Calculated properties

1. HgZnSe2 (space group P1, #1): B3PW91 calculated width of the largest electronic gap close to EF 1.069 eV, calculated occupied-unoccupied gap 1.069 eV
2. SrBi2S4 (space group Cmcm): B3PW91 calculated width of the largest electronic gap close to EF 2.011 eV, calculated occupied-unoccupied gap 2.011 eV
3. SrPb2O2Cl2 (space group C2/m, #12), neutral oxygen vacancy (VO), 28-atom cell: r²SCAN+rVV10 calculated width of the largest electronic gap close to EF 1.468 eV, calculated occupied-unoccupied gap 1.362 eV
4. orthorhombic bismuth fluoride: HISS calculated width of the largest electronic gap close to EF 6.605 eV, calculated occupied-unoccupied gap 6.605 eV
5. MgCd7S4Se4 (space group P1), In substituting for Cd (site 2 of 7), 1 in 14: r²SCAN+D4 calculated width of the largest electronic gap close to EF 1.340 eV, calculated occupied-unoccupied gap 0.000 eV
6. Re2SSe2Te (space group P-1): DFT-LDA calculated width of the largest electronic gap close to EF 0.735 eV, calculated occupied-unoccupied gap 0.735 eV
7. Ca2VO3 (space group C2/m, #12), substitutional titanium impurity at the vanadium site (Ti_V), 1 in 8: DSH calculated width of the largest electronic gap close to EF 2.701 eV, calculated occupied-unoccupied gap 2.701 eV, cell spin magnetic moment 1 μB, maximum local spin moment 2.464 μB
8. Cd6HgS4Se3 (space group R3m, #160), substitutional indium impurity at the cadmium site (InCd) (site 4 of 6), 1 in 18: HSE06 hybrid DFT calculated width of the largest electronic gap close to EF 0.882 eV, calculated occupied-unoccupied gap 0.000 eV